{"formula": "SiH2I2* → SiH2I* + I* on the Ni-terminated (100) surface of δ-Ni2Si (b < a < c setting) with 2.9 CH2CHCH2/nm² preadsorbed", "case": "1.05 nm² surface supercell", "xc": "optB88-vdW//rev-vdW-DF2", "remark": "the same calculation in rev-vdW-DF2 missed its lab check on clean surfaces' barriers; the layer rearranges into a higher form than its reference, and a lower one may exist; it may split as it lands; the barrier may be too high, as the path starts above the reactants' lowest state; the saddle has no imaginary mode on a rigid slab; the barrier may be too low, as DFT didn't follow the whole path", "intrinsic activation energy of the surface step, from the adsorbed reactant [eV]": 0.97}
{"formula": "gallium(III) nitride", "case": "defect pair of a Cd substitutional on Ga and a Fe substitutional on Ga, charge -1, spin 5/2, about Cs symmetry, nucleus: Ga with 4 N at 1.94 to 1.95 Å, 3.19 Å from the atom with the most spin, mean of 2 alike", "xc": "PBEsol on HSE06 geometries", "e²qQ/h for ⁶⁹Ga [MHz]": -2.29, "net spin within the atom's Voronoi cell [electrons]": 0.014}
{"formula": "O interstitial near the amorphous HfO2/amorphous InGaZnO4 interface", "case": "in amorphous HfO2, 5.5 Å away from interface 2, relaxed coordination 2 × Hf + 1 × O in charge state +2 and 3 × Hf in charge state -2", "xc": "TASK", "remark": "one site in one model; the glass itself may hold the carrier; the defect moves or rebonds away from this site; the same calculation in HSE06 missed its lab check", "thermodynamic transition level ε(+2/0) relative to the valence band maximum of amorphous InGaZnO4 [eV]": 0.31}
{"formula": "the aqueous cleavage of the Ge-Ge bond of Ge(OH)-Ge at a corner of a ten-atom cage cut from germanium and capped with H, as on a (111) face (a cluster model of germanium) by HF2⁻", "case": "3 further explicit waters, etchant at 1 mol/L, an alternative to the lowest path found, associative path", "xc": "ωB97M-V/SMD//B3LYP-D4", "remark": "this method missed its lab check; rough, as a constrained structure stands in for a saddle; ωB97M-V's barriers for Ge and SiGe are far above those from measured etch rates", "free energy of activation ΔG_act (25 °C, max. rise from reactants or any prior minimum) [kJ/mol]": 130.5}
{"formula": "Pt2Si", "sg": "I4/mmm", "case": "free-standing 1.89 nm thick (001) film, 13 atomic layers, both faces Si-terminated", "xc": "r2SCAN", "DOS at E_F [states/(eV atom)]": 0.373}
{"formula": "Co1 Si2 Y1", "sg": "Cmcm", "xc": "HSE06", "remark": "not checked against measurements", "ρ₀λ product along a (constant mean free path approximation) [×10⁻¹⁶ Ω m²]": 11.1, "product of bulk resistivity and electron mean free path for current along b, with constant mean free path [×10⁻¹⁶ Ω m²]": 34.4, "ρλ along the c axis at constant λ [×10⁻¹⁶ Ω m²]": 8.76, "orientation-averaged ρ₀λ figure of merit in the constant-mean-free-path approximation [×10⁻¹⁶ Ω m²]": 12.9}
{"formula": "4H-silicon carbide", "case": "interstitial Au atom, 4H polytype, charge +2, spin 1/2, about Cs symmetry, nucleus: Si with 4 C at 1.83 to 1.90 Å, 1.83 Å from the atom with the most spin", "xc": "DD-PBE0 on HSE06 geometries", "remark": "the isotropic part lacks core polarization", "Si-29 contact hyperfine constant [MHz]": 19.2, "axial spin-dipolar term b of the ²⁹Si A-tensor (A∥ = a_iso + 2b) [MHz]": 0.13}
{"formula": "a-InGaZnO (In:Ga:Zn = 1:4:1)", "case": "Ga atom (bonded to 4 O; 3.96 Å from the defect) at an O vacancy holding one H (charge +1; as H on metal; the missing O was bonded to 2 Ga and 1 Zn; nearest metals Ga at 1.7 Å, Ga at 2.2 Å, Zn at 2.7 Å, Ga at 2.9 Å and Ga at 3.5 Å)", "xc": "HSE06 on r²SCAN geometries", "remark": "such values missed their lab check; a learned potential made the glass; the sign means little, as η is near 1", "⁷¹Ga QCC (C_Q) [MHz]": -18.5}
{"formula": "reaction Ir(EtCp)(cod)* + O* → Ir(cyclo[C(CHCH3)CHCHCHCH])(cod)* + OH* on Ir(111)", "case": "cod: 1,5-cyclooctadiene", "xc": "harmonic transition-state theory on rev-vdW-DF2", "remark": "this method missed its lab check on barriers; an adsorbate's ring lies on the surface, and has nearly left its metal", "log10 of the reverse rate coefficient in s⁻¹ per surface site at 300 °C, for unit coverages of the reacting species": -18.4}
{"formula": "clean Ge(100)-p(2×2) surface with asymmetric dimers", "case": "I atom (bonded to Hf, and to Ge of the surface; I-Hf 2.86 Å, I-surface Ge 2.92 Å; one of 2 alike) of intact adsorbed HfI4, at a coverage of 0.78/nm²", "xc": "HSE06 ΔSCF on r²SCAN+rVV10 geometries", "remark": "its lab check passed, but had no case like this", "I 3d5/2 binding energy (referenced to the vacuum level of the adsorbate-free surface, calibrated to one measured line) [eV]": 624.74}
{"formula": "a-Ga-Zn-O (cation ratio Ga:Zn = 1:1)", "case": "O atom (bonded to 1 Ga and 2 Zn; 3.76 Å from the defect) at interstitial H (charge +1; as a hydroxyl; nearest metals Ga at 2.4 Å, Zn at 2.7 Å, Ga at 2.8 Å, Zn at 2.8 Å and Ga at 3.4 Å)", "xc": "r2SCAN", "remark": "not checked against measurements; a learned potential made the glass; without the cell's charged background, about 0.2 eV higher per unit of positive charge; with the core hole its sign may differ", "initial-state ΔBE(O 1s) vs. the O mean in the defect-free film [eV]": 0.04, "O 1s BE shift (initial state only, same atom, defective minus pristine) [eV]": 0.10}
{"formula": "O vacancy next to 2 substitutional N on 2 neighboring O sites, near the interface of amorphous SiO2 on amorphous InGaZnO4", "case": "at a depth of 6.4 Å in amorphous InGaZnO4 from interface 1", "xc": "r2SCAN", "remark": "one site in one model; a metastable level in HSE06; the glass itself may hold the carrier; a nearby site is lower; a lower state of another sort isn't counted; includes a wider rearrangement of the stack; the same calculation in HSE06 missed its lab check", "thermodynamic transition level ε(+3/+2) relative to the valence band maximum of amorphous InGaZnO4 [eV]": 0.86}
{"formula": "P-4m2 phase of GaAlAs2 with magnesium substituted for 6.25% of its aluminum atoms (6.8×10²⁰ dopants per cm³)", "case": "long-range-ordered alloy, regularly spaced neutral dopants, constrained to the pristine r2SCAN cell, no SO coupling", "xc": "TASK on r²SCAN geometries", "remark": "not checked against measurements", "energy of the VBM above the Fermi level for the undoped host at the same hole concentration, assuming rigid bands [eV]": 0.192, "rigid-band density of states at the Fermi level of the undoped host at the same hole concentration [per eV per cm³]": 5.7e+21}
{"formula": "product complex of the gas-phase ligand exchange Ni(CH2CHCH2)Cp + Al(N(CH3)2)3 → Ni(N(CH3)2)Cp + Al(CH2CHCH2)(N(CH3)2)2", "case": "total electron spin 0", "xc": "PBE0-D3(BJ)//ωB97X-D3(BJ)", "remark": "not checked against measurements", "enthalpy relative to the separated reactants at 298 K [kJ/mol]": -101.4}
{"formula": "conversion of WCl5(g) + 5/3 (CH3)2NNH2(g) to W(s) + 5/3 CH3NCH2(g) + 5/6 N2(g) + 5 HCl(g)", "xc": "RPBE//rev-vdW-DF2", "remark": "this method missed its lab check, putting depositions too far uphill", "electronic energy of reaction [eV]": 0.89, "reaction free energy at 200 °C with each gas at 1 bar [eV]": -3.01, "reaction free energy at 300 °C with each gas at 1 bar [eV]": -3.68, "reaction free energy at 400 °C with each gas at 1 bar [eV]": -4.36}
{"formula": "diffusion of the pair of substitutional C and a vacancy on Si sites along the coincidence interface of tetragonal WSi2(110) with Ti-terminated TiN(111)", "case": "coincidence-site match of 4:9 surface cells, θ = 0.2°, TiN strain 1.2%, 0.4%", "xc": "RPBE", "remark": "the same calculation in r2SCAN missed its lab check; an idealized interface", "E_seg relative to the same defect in bulk WSi2 (negative = bound) [eV]": -1.07}
{"formula": "zinc(II) selenide", "case": "defect pair of an In substitutional on Zn and a vacant Se site, charge -1, atom: In with 3 Zn at 2.73 to 3.24 Å and 3 Se at 2.79 to 3.05 Å, part of the defect", "xc": "HSE06 ΔSCF on r²SCAN geometries", "remark": "such values missed their lab check, which had only other elements", "In 3d binding energy minus that of indium substituting for zinc in charge state +1 [eV]": -1.46}
{"formula": "glassy ZrF4", "case": "reaction Zr* + F* + Si(CH3)3(OCH3)(g) → Zr(OCH3)* + SiF(CH3)3(g) at a top Zr atom (originally bonded to 6 F), surface unit cell of 1.39 nm²", "xc": "r²SCAN+rVV10", "remark": "not checked against measurements; one site of one small amorphous model", "reaction energy of the ligand uptake step [eV]": -0.51}
{"formula": "disilicon dinitride oxide", "sg": "Cmc2_1", "case": "Co substitutional on Si, charge +1, spin 3, about C1 symmetry, nucleus: Si with 1 O at 1.61 Å and 3 N at 1.71 to 1.75 Å, 3.09 Å from the atom with the most spin", "xc": "DD-PBE0 on HSE06 geometries", "remark": "the isotropic part lacks core polarization", "Si-29 contact hyperfine constant [MHz]": 4.01, "axial spin-dipolar term b of the ²⁹Si A-tensor (A∥ = a_iso + 2b) [MHz]": -0.34}
{"formula": "aqueous cleavage of the Si-O bond of Si(CH3)3-OSiH3 (a cluster model of a low-k organosilicate) by HF with acetic acid", "case": "direct reaction with 1 M pre-associated etchant without forming an adduct, 3 extra explicit solvent waters", "xc": "PBE0-D3(BJ)/SMD//B3LYP-D4", "remark": "this method missed its lab check", "ΔG_RC relative to isolated reactants (T = 25 °C) [kJ/mol]": 21.3}
{"formula": "a-InGaZnO4 obtained at a quenching rate of 3 K ps⁻¹", "case": "O atom (bonded to 1 In, 1 Ga and 1 Zn; 3.17 Å from the defect) at an O vacancy holding two H (charge 0; as two H on metals; the missing O was bonded to 2 In and 2 Zn; nearest metals In at 2.0 Å, Zn at 2.0 Å, Zn at 2.2 Å, In at 2.7 Å and Ga at 3.3 Å)", "xc": "LAK on r²SCAN geometries", "remark": "such values missed their lab check; a learned potential made the glass", "¹⁷O QCC (C_Q) [MHz]": 4.84}
{"formula": "a-In-Zn-O (cation ratio In:Zn = 1:2)", "case": "O atom (bonded to 2 In and 2 Zn at 2.06 to 2.13 Å), pristine, quenched model 6", "xc": "LAK on r²SCAN geometries", "remark": "such values missed their lab check; a learned potential made the glass", "¹⁷O QCC (C_Q) [MHz]": 1.58}
{"formula": "sapphire (aluminium oxide)", "case": "Os substitutional on Al, lowest-energy configuration for each charge state", "xc": "HSE06", "remark": "the supercell may bias an open shell's anisotropy; not checked against measurements", "E_f(strained) − E_f(unstrained) for q = +1 at E_F = E_VBM, hydrostatic ΔV/V_0 = -1.5% [meV]": 179, "E_f(strained) − E_f(unstrained) for q = +1 at E_F = E_VBM, hydrostatic ΔV/V_0 = +1.5% [meV]": -170, "formation enthalpy change of the defect in charge state +1 with -2% equibiaxial strain in the (001) plane, Fermi energy at the valence-band edge [meV]": 418, "formation enthalpy change of the defect in charge state +1 with +2% equibiaxial strain in the (001) plane, Fermi energy at the valence-band edge [meV]": -200, "ΔE_form (-1% strain, uniaxial stress ∥ [100], q = +1, E_F at VBM, most stable orientation) [meV]": 58, "ΔE_form (+1% strain, uniaxial stress ∥ [100], q = +1, E_F at VBM, most stable orientation) [meV]": -44}
{"formula": "a-InGaZnO (In:Ga:Zn = 1:2:1)", "case": "Ga atom (bonded to 4 O; to 5 O without the defect; 2.20 Å from the defect) at an O vacancy holding one H (charge +1; as H on metal; the missing O was bonded to 1 In and 2 Ga; nearest metals Ga at 1.8 Å, Ga at 2.2 Å, In at 3.3 Å, In at 3.4 Å and Ga at 3.5 Å)", "xc": "HSE06 on r²SCAN geometries", "remark": "such values missed their lab check; a learned potential made the glass", "⁷¹Ga QCC (C_Q) [MHz]": 39.6}